DFT-r2SCAN run on LaNi₆Sn₆ [Immm, orthorhombic] finished: electrons per atom (filled shells, La 5d) = 2.7, band centre from the Fermi level (filled shells, La 5d) = -3.17 eV, electrons per atom (filled shells, La 4f) = 0.2, band centre from the Fermi level (filled shells, La 4f) = -2.12 eV, electrons per atom (filled shells, Ni 3d) = 8.9, band centre from the Fermi level (filled shells, Ni 3d) = -1.76 eV
DFT-r2SCAN run on Ti₆P₂O [C2/m, monoclinic] finished: electrons per atom (filled shells, Ti 3d) = 3.0, band centre from the Fermi level (filled shells, Ti 3d) = -1.78 eV, electrons per atom (filled shells, P 3p) = 3.8, band centre from the Fermi level (filled shells, P 3p) = -4.48 eV, electrons per atom (filled shells, O 2p) = 4.9, band centre from the Fermi level (filled shells, O 2p) = -7.49 eV
r2SCAN+rVV10 run on Y₈Pt₃AsTe₄ [R3̄m, rhombohedral] finished: electrons per atom (filled shells, Y 4d) = 2.0, band centre from the Fermi level (filled shells, Y 4d) = -2.92 eV, electrons per atom (filled shells, Pt 5d) = 9.0, band centre from the Fermi level (filled shells, Pt 5d) = -3.72 eV, electrons per atom (filled shells, As 4s) = 1.5, band centre from the Fermi level (filled shells, As 4s) = -11.09 eV
DFT-r2SCAN run on PtAu₂Sn₂Ge₂ [C2/m, monoclinic] finished: electrons per atom (filled shells, Sn 5p) = 2.4, band centre from the Fermi level (filled shells, Sn 5p) = -3.77 eV, electrons per atom (filled shells, Ge 4s) = 1.6, band centre from the Fermi level (filled shells, Ge 4s) = -8.52 eV, electrons per atom (filled shells, Ge 4p) = 2.8, band centre from the Fermi level (filled shells, Ge 4p) = -3.44 eV
DFT-r2SCAN run on MgRhPdAl [F-43m] finished: electrons per atom (filled shells, Rh 4d) = 8.7, band centre from the Fermi level (filled shells, Rh 4d) = -2.83 eV, electrons per atom (filled shells, Pd 4d) = 9.4, band centre from the Fermi level (filled shells, Pd 4d) = -4.08 eV, electrons per atom (filled shells, Al 3p) = 2.4, band centre from the Fermi level (filled shells, Al 3p) = -3.93 eV
DFT-r2SCAN run on SrLaAuSi3 [Fmmm] finished: electrons per atom (filled shells, La 5d) = 2.3, band centre from the Fermi level (filled shells, La 5d) = -2.44 eV, electrons per atom (filled shells, La 4f) = 0.2, band centre from the Fermi level (filled shells, La 4f) = -2.07 eV, electrons per atom (filled shells, Au 5d) = 9.6, band centre from the Fermi level (filled shells, Au 5d) = -5.65 eV
DFT-r2SCAN run on Zr₂CoRh [P2₁/m, monoclinic] finished: electrons per atom (filled shells, Zr 4d) = 3.0, band centre from the Fermi level (filled shells, Zr 4d) = -2.35 eV, electrons per atom (filled shells, Co 3d) = 7.9, band centre from the Fermi level (filled shells, Co 3d) = -1.83 eV, electrons per atom (filled shells, Rh 4d) = 8.4, band centre from the Fermi level (filled shells, Rh 4d) = -2.94 eV
r2SCAN+rVV10 run on C4H8N2O2S [P-1] finished: electrons per atom (filled shells, N 2p) = 2.6, band centre from the valence band top (filled shells, N 2p) = -6.22 eV, electrons per atom (filled shells, S 3p) = 3.8, band centre from the valence band top (filled shells, S 3p) = -2.83 eV
DFT-r2SCAN run on Ba₃Bi₂InO₉ [P3̄m1, trigonal] finished: electrons per atom (filled shells, Ba 5p) = 5.9, band centre from the Fermi level (filled shells, Ba 5p) = -12.35 eV, electrons per atom (filled shells, Bi 6s) = 1.1, band centre from the Fermi level (filled shells, Bi 6s) = -9.60 eV, electrons per atom (filled shells, Bi 6p) = 1.1, band centre from the Fermi level (filled shells, Bi 6p) = -5.32 eV
DFT-r2SCAN run on Zr₂VPd₄As₄ [Pm, monoclinic] finished: electrons per atom (filled shells, As 4s) = 1.6, band centre from the Fermi level (filled shells, As 4s) = -11.89 eV, electrons per atom (filled shells, As 4p) = 3.7, band centre from the Fermi level (filled shells, As 4p) = -4.00 eV
r2SCAN+rVV10 run on ordered CsYSe₀.₅S₁.₅ [P3m1, trigonal] finished: electrons per atom (filled shells, Cs 5p) = 5.9, band centre from the valence band top (filled shells, Cs 5p) = -8.23 eV, electrons per atom (filled shells, Y 4d) = 1.7, electrons per atom (filled shells, Se 4p) = 4.9, band centre from the valence band top (filled shells, Se 4p) = -1.29 eV, electrons per atom (filled shells, S 3p) = 5.0
DFT-r2SCAN run on Y2CoP [Amm2] finished: electrons per atom (filled shells, Y 4d) = 2.1, band centre from the Fermi level (filled shells, Y 4d) = -2.30 eV, electrons per atom (filled shells, Co 3d) = 7.8, band centre from the Fermi level (filled shells, Co 3d) = -2.08 eV, electrons per atom (filled shells, P 3p) = 4.0, band centre from the Fermi level (filled shells, P 3p) = -3.71 eV
r2SCAN+U run on Ba2MnNbO6 [Pnma] finished: electrons per atom (filled shells, Ba 5p) = 5.9, band centre from the valence band top (filled shells, Ba 5p) = -11.06 eV, electrons per atom (filled shells, Mn 3d) = 4.9, band centre from the valence band top (filled shells, Mn 3d) = -3.73 eV, electrons per atom (filled shells, Nb 4d) = 2.6, band centre from the valence band top (filled shells, Nb 4d) = -4.23 eV
r2SCAN+U run on SrCu₂GaF₈ [P1̄, triclinic] finished: electrons per atom (filled shells, Cu 3d) = 9.5, band centre from the Fermi level (filled shells, Cu 3d) = -3.09 eV, electrons per atom (filled shells, Ga 4s) = 0.4, band centre from the Fermi level (filled shells, Ga 4s) = -9.28 eV, electrons per atom (filled shells, Ga 4p) = 0.5, band centre from the Fermi level (filled shells, Ga 4p) = -7.24 eV
DFT-r2SCAN run on Zr₂Pd₂AgAuIn₂ [P4̄m2, tetragonal] finished: electrons per atom (filled shells, Au 5d) = 9.5, band centre from the Fermi level (filled shells, Au 5d) = -5.36 eV, electrons per atom (filled shells, In 5s) = 1.2, band centre from the Fermi level (filled shells, In 5s) = -6.43 eV, electrons per atom (filled shells, In 5p) = 2.6, band centre from the Fermi level (filled shells, In 5p) = -3.06 eV
DFT-r2SCAN run on RbAu2Tl2 [C2/m] finished: electrons per atom (filled shells, Tl 6p) = 1.8, band centre from the Fermi level (filled shells, Tl 6p) = -2.70 eV
DFT-r2SCAN run on YCo₉Ge₄ [I4/mcm, tetragonal] finished: electrons per atom (filled shells, Ge 4p) = 3.2, band centre from the Fermi level (filled shells, Ge 4p) = -4.30 eV
r2SCAN+rVV10 run on C₈H₂Cu₂N₁₂O [C2/c, monoclinic] finished: electrons per atom (filled shells, N 2p) = 3.5, band centre from the valence band top (filled shells, N 2p) = -4.06 eV, electrons per atom (filled shells, H 1s) = 0.4, band centre from the valence band top (filled shells, H 1s) = -7.72 eV
DFT-r2SCAN run on SrMgNiH4 [P213] finished: electrons per atom (filled shells, Ni 3d) = 9.1, band centre from the valence band top (filled shells, Ni 3d) = -1.24 eV, electrons per atom (filled shells, H 1s) = 1.5, band centre from the valence band top (filled shells, H 1s) = -4.68 eV
DFT-r2SCAN run on RaPbTeO₆ [P312, trigonal] finished: electrons per atom (filled shells, Pb 6s) = 0.9, band centre from the valence band top (filled shells, Pb 6s) = -6.64 eV, electrons per atom (filled shells, Pb 6p) = 0.9, band centre from the valence band top (filled shells, Pb 6p) = -3.17 eV, electrons per atom (filled shells, Te 5s) = 0.7, band centre from the valence band top (filled shells, Te 5s) = -9.03 eV
r2SCAN+U run on Ba₂CoInO₅ [P2₁, monoclinic] finished: electrons per atom (filled shells, Ba 5p) = 5.9, band centre from the valence band top (filled shells, Ba 5p) = -10.45 eV, electrons per atom (filled shells, Co 3d) = 6.9, band centre from the valence band top (filled shells, Co 3d) = -4.18 eV, electrons per atom (filled shells, In 5s) = 0.7, band centre from the valence band top (filled shells, In 5s) = -4.30 eV
DFT-r2SCAN run on Am₅Ru₂O₁₂ [C2/m, monoclinic] finished: electrons per atom (filled shells, O 2p) = 4.7, band centre from the Fermi level (filled shells, O 2p) = -4.24 eV
DFT-r2SCAN run on BaSiTeO₆ [P312, trigonal] finished: electrons per atom (filled shells, Ba 5p) = 5.9, band centre from the valence band top (filled shells, Ba 5p) = -9.62 eV, electrons per atom (filled shells, Si 3p) = 0.9, band centre from the valence band top (filled shells, Si 3p) = -4.19 eV, electrons per atom (filled shells, Te 5s) = 0.8, band centre from the valence band top (filled shells, Te 5s) = -9.13 eV
r2SCAN+rVV10 run on Ag3Ga3SiSe8 [P-4] finished: electrons per atom (filled shells, Ag 4d) = 9.8, band centre from the valence band top (filled shells, Ag 4d) = -3.07 eV, electrons per atom (filled shells, Ga 4s) = 1.0, band centre from the valence band top (filled shells, Ga 4s) = -7.44 eV, electrons per atom (filled shells, Ga 4p) = 1.7, electrons per atom (filled shells, Si 3p) = 2.3